{"formula": "polar orthorhombic HfO2 (space group 29) with cation-site Be at 3.12% and compensating O vacancies on 1.56% of the O sublattice", "case": "(111)-oriented film at -2% epitaxial strain, biaxial, one Hf31BeO63 special quasirandom structure, uniform switching through the Pbcm phase, oxygen ions passing through the cation planes", "xc": "PBEsol", "remark": "the same calculation in r2SCAN+rVV10 missed its lab check; real films switch at far lower fields", "forward intrinsic coercive field (maximum-slope estimate from the switching path) [MV/cm]": 22.4, "intrinsic switching field from the maximum slope of the energy path, backward [MV/cm]": 17.5}
{"formula": "polar orthorhombic Hf0.5Zr0.5O2 (No. 29) with 3.12% of the anions replaced by N and 1.56% of the O sites vacant to balance charge", "case": "(111)-oriented film at +2% epitaxial strain, biaxial, one Hf16Zr16O61N2 special quasirandom structure, uniform switching through the Pbcm phase, oxygen ions passing through the cation planes", "xc": "r2SCAN+rVV10", "remark": "this method missed its lab check; real films switch at far lower fields", "forward intrinsic coercive field (maximum-slope estimate from the switching path) [MV/cm]": 17.7, "intrinsic switching field from the maximum slope of the energy path, backward [MV/cm]": 16.9}
{"formula": "ZrO2 in space group Pca2₁ (No. 29)", "case": "(101) orientation, -3% biaxial strain, uniform P reversal, polar ↔ spacer layer exchange", "xc": "LDA", "remark": "the same calculation in r2SCAN+rVV10 missed its lab check; real films switch at far lower fields", "forward intrinsic coercive field (maximum-slope estimate from the switching path) [MV/cm]": 10.2, "intrinsic switching field from the maximum slope of the energy path, backward [MV/cm]": 8.2}
{"formula": "wurtzite-type AlN with magnesium substituted on 25% and vanadium on 12.5% of the cation sites", "case": "zero pressure, single Al30Mg12V6N48 SQS realization, uniform (no nucleation or domain walls) switching through the layered hexagonal structure", "xc": "PBEsol", "remark": "the same calculation in r2SCAN+rVV10 missed its lab check; real films switch at far lower fields", "forward intrinsic coercive field (maximum-slope estimate from the switching path) [MV/cm]": 12.4, "intrinsic switching field from the maximum slope of the energy path, backward [MV/cm]": 12.5}
{"formula": "wurtzite-type AlN containing 4.17 at.% substitutional phosphorus on an anion basis", "case": "zero stress, Al48P2N46 supercell, homogeneous polarization switching via the layered hexagonal phase", "xc": "LDA", "remark": "the same calculation in r2SCAN+rVV10 missed its lab check; real films switch at far lower fields", "forward intrinsic coercive field (maximum-slope estimate from the switching path) [MV/cm]": 33.1, "intrinsic switching field from the maximum slope of the energy path, backward [MV/cm]": 33.1}
{"formula": "Al,H-codoped polar orthorhombic ZrO2 (Pca2₁) with Al on 6.25% of cation sites and H on 3.12% of anion sites", "case": "at zero stress, one Zr30Al2O62H2 SQS realization, spatially uniform switching, roles of polar and spacer layers exchanged", "xc": "r2SCAN", "remark": "the same calculation in r2SCAN+rVV10 missed its lab check; real films switch at far lower fields", "forward intrinsic coercive field (maximum-slope estimate from the switching path) [MV/cm]": 7.9, "intrinsic switching field from the maximum slope of the energy path, backward [MV/cm]": 3.1}
{"formula": "polar orthorhombic ZrO2 (space group 29) with cation-site Be at 3.12% and compensating O vacancies on 1.56% of the O sublattice", "case": "(111)-oriented film at 0% epitaxial strain, biaxial, one Zr31BeO63 special quasirandom structure, uniform switching through the Pbcm phase, oxygen ions passing through the cation planes", "xc": "r2SCAN", "remark": "the same calculation in r2SCAN+rVV10 missed its lab check; real films switch at far lower fields", "forward intrinsic coercive field (maximum-slope estimate from the switching path) [MV/cm]": 23.4, "intrinsic switching field from the maximum slope of the energy path, backward [MV/cm]": 14.2}
{"formula": "polar orthorhombic (Pca21) ZrO2 with Mg on 6.25% of the cation sites and compensating vacancies on 3.12% of the O sites", "case": "(001) film at 0% biaxial strain, one quasi-random Zr30Mg2O62 cell, uniform polarization reversal with oxygen crossing the cation planes, through Pbcm", "xc": "r2SCAN", "remark": "the same calculation in r2SCAN+rVV10 missed its lab check; the polar phase is strongly distorted; includes an atom's hop to another site; real films switch at far lower fields", "forward intrinsic coercive field (maximum-slope estimate from the switching path) [MV/cm]": 21.6, "intrinsic switching field from the maximum slope of the energy path, backward [MV/cm]": 12.7}
{"formula": "polar orthorhombic (Pca21) Hf0.5Zr0.5O2 with Sr on 3.12% of the cation sites and compensating vacancies on 1.56% of the O sites", "case": "(001) film at 0% biaxial strain, one quasi-random Zr16Hf15SrO63 cell, uniform polarization reversal with oxygen crossing the cation planes, through Pbcm", "xc": "r2SCAN", "remark": "the same calculation in r2SCAN+rVV10 missed its lab check; real films switch at far lower fields", "forward intrinsic coercive field (maximum-slope estimate from the switching path) [MV/cm]": 17.5, "intrinsic switching field from the maximum slope of the energy path, backward [MV/cm]": 17.9}
{"formula": "HfO2, polar orthorhombic Pca21 structure, O sublattice 3.12% vacant with no charge compensation", "case": "(001) film, +2% biaxial strain, Hf32O62 supercell, uniform switching with O crossing the cation planes via Pbcm", "xc": "LDA", "remark": "the same calculation in r2SCAN+rVV10 missed its lab check; real films switch at far lower fields", "forward intrinsic coercive field (maximum-slope estimate from the switching path) [MV/cm]": 14.1, "intrinsic switching field from the maximum slope of the energy path, backward [MV/cm]": 14.0}
{"formula": "wurtzite BeO with Zn on 33.3% of the cation sites", "case": "stress-free, one quasi-random Be32Zn16O48 cell, uniform polarization reversal through the layered hexagonal structure", "xc": "PBEsol", "remark": "the same calculation in r2SCAN+rVV10 missed its lab check; real films switch at far lower fields", "forward intrinsic coercive field (maximum-slope estimate from the switching path) [MV/cm]": 36.3, "intrinsic switching field from the maximum slope of the energy path, backward [MV/cm]": 37.0}
{"formula": "polar orthorhombic Hf0.5Zr0.5O2 (space group Pca2_1) with 3.12% of the cations replaced by Mg and 6.25% by Ta", "case": "at zero stress, one Zr15Hf14Ta2MgO64 SQS realization, spatially uniform switching, roles of polar and spacer layers exchanged", "xc": "PBEsol", "remark": "the same calculation in r2SCAN+rVV10 missed its lab check; another path to the same state is lower; real films switch at far lower fields", "forward intrinsic coercive field (maximum-slope estimate from the switching path) [MV/cm]": 14.8, "intrinsic switching field from the maximum slope of the energy path, backward [MV/cm]": 13.4}